{"compound": "α-cristobalite SiO2(101) surface with 4.9 single silanol groups per nm²", "system": "O atom (in C4H12NO3Si; bonded to 2 O) of the adsorbed product of the step O-SiMe2(NMe2)* + O3 → O-SiMe2(NMeCH2-OOOH)* (earlier: SiMe2(NMe2)2 binds at O-H and loses NMe2 as HNMe2), surface coverage 0.61 nm⁻²", "method": "r2SCAN ΔSCF on r2SCAN+rVV10 geometries", "remark": "not checked against measurements; the product may have lower forms", "initial-state part of the O 1s shift (relative to O bonded to 2 O in gaseous O3) [eV]": -4.25}
{"compound": "amorphous InGaZnO4", "system": "reaction Zn-O + H2O → Zn-OH + H-O of one molecule with one Zn-O bond, at one 1.97 Å bond picked for a low transition state, with the attacked Zn bonded to 4 O, and the leaving O to 2 Zn and 2 In at angles of 84°, 113° and 166° to the bond", "method": "PBE0-D3(BJ) on r2SCAN+rVV10 geometries", "remark": "a learned potential made the glass", "calculated gap of the cell at Γ (before the molecule comes) [eV]": 3.34, "calculated gap of the cell at Γ (with the molecule beside it, before it reacts) [eV]": 3.28}
{"compound": "O(2×1)/Mo(110) with threefold-hollow adsorption at θ_O = 0.5", "system": "N atom (in C9H17N2Zr; bonded to 2 C and Zr) of reacted ZrCp(NMe2)3 (split into C9H17N2Zr (on Mo and O) and C2H6N (on Mo)), surface coverage 0.89 nm⁻²", "method": "RPBE ΔSCF on r2SCAN+rVV10 geometries", "remark": "its lab check passed, but had no case like this; other products may be lower", "core-level N 1s binding energy (from the Fermi level, calibrated to one measured line) [eV]": 397.94}
{"compound": "fluorinated (-111) facet of m-HfO2 carrying 18.3 F per square nanometre", "system": "ligand transfer F* + AlCl(CH3)2 → CH3* + AlFCl(CH3), which hands CH3 to a top Hf atom (originally bonded to 5 F and 3 O; already with 1 CH3 in place of as many F), 1.31 nm² surface cell", "method": "HSE06-D3(BJ)//r2SCAN+rVV10", "remark": "r2SCAN+rVV10 missed its lab check on barriers; a higher saddle may lie on the way; a lower path may exist; a surface atom is also pulled from its site; the barrier may be largely the molecule's release from another site; the starting surface has a lower form; the surface is metastable, as it has a lower form", "activation barrier (from the adsorbed state) [eV]": 1.36, "transition-state energy (relative to the separated reactants) [eV]": -0.30, "reverse barrier (from the adsorbed products) [eV]": 1.01}
{"compound": "clean (0001) surface of ruthenium", "system": "reaction HfCpCl3 → Hf(C5H5)Cl2* + Cl* (HfCpCl3 = trichloro(cyclopentadienyl)hafnium) at a full inhibitor layer of aniline (bound by aniline → C6H6N* + ½ H2; 1.9 per nm²), less one molecule per cell,, 1.57 nm² supercell", "method": "rev-vdW-DF2//r2SCAN+rVV10", "remark": "not checked against measurements", "reaction energy (from the separated reactants to the adsorbed products) [eV]": -2.54}